DFT results

| Compound | Space group | Method | Result |
|---|---|---|---|
| Ba₃Al₈SnTe₁₆ | #5 | HSE06 | theoretical E_g (with SOC) 2.06 eV |
| Sr₂InO(OH)₃ | #160 | r2SCAN | total magnetic moment per atom 0.00 μB/atom |